Calculated properties

We ran r2SCAN+rVV10 on the (100) surface of Fe5Rh (space group C2/m) (4.3 Å film) (remark: doubtful: it includes the strain energy of another functional's geometry) and found that its surface formation energy is 2.88 J m⁻².
When a (010) slab of monoclinic Sc2S3 (space group C2/c) (5.4 Å thick film) is calculated with N12, the electron affinity is 3.63 eV.
We ran vdW-DF-cx on a sheet of BiSbTe3 (space group Pmn21) (1 layer) and found that its electron affinity is 4.27 eV.
We ran HISS on the V_{La}× defect (site 1 of 2) in rhombohedral La6Rh2CoAu (space group R3) (30-atom supercell) and found that its electronic density of states near the Fermi level (within about 0.4 eV) is 0.620 states/eV per atom.
We ran vdW-DF3-opt1 on Au substituting for Pd (site 1 of 4) in MoPd9Ag2 (space group P4/mmm) (1 in 18) and found that its electronic density of states near the Fermi level (within about 0.4 eV) is 1.002 states/eV per atom.
When orthorhombic Ta2VMn2Co (space group Cmcm) is calculated with DFT (r2SCAN), the volume is 13.3 Å³ per atom.
When P substituting for Bi in Bi2MoO6 (space group P42/mnm) (1 in 8) is calculated with DFT (r2SCAN), the cell parameter a is 4.978 Å, the cell length c is 10.62 Å and the volumetric strain based on volume per atom is 1.046 %.
We ran GW (G0W0 from r2SCAN) on a sheet of W2S3Te (space group C2/m) (1 layer) and found that its theoretical minimum direct band gap is 2.529 eV.
We ran HSEsol on a (010) slab of monoclinic VInF3 (space group C2/m) (8.0 Å thick film) and found that its maximum local spin moment is 1.994 μB.
When a (101) slab of tetragonal Ru4CoAl5 (space group P4/mmm) (11.6 Å thick film) is calculated with hybrid DFT (HSE06) (remark: doubtful: it includes the strain energy of another functional's geometry), the surface formation energy is 2.79 J m⁻².
We ran DFT-PBEsol on the Al_{Si} defect (site 3 of 8) in monoclinic Si8CGe7 (space group Pm) (1-in-16 replacement) and found that its electronic density of states near the Fermi level (within about 0.4 eV) is 0.154 states/eV per atom.
We ran hybrid DFT (HSE06) on the Co_{Mn}× defect in cubic MnCo4In (space group F-43m) (vs. pure elements, 24 atoms/cell) (remark: doubtful: it includes the strain energy of another functional's geometry) and found that its defect formation enthalpy ΔH_f is 0.82 eV.